Computed values

Calculations on the (110) facet of AgIn2SbTe2 (Cmc21) (t_film = 13.7 Å) with r²SCAN yield a calculated bandgap energy of 0.68 eV.

With r²SCAN, we obtain for Sc2PdZn6 (C2/m) a calculated bandgap energy of 0.00 eV.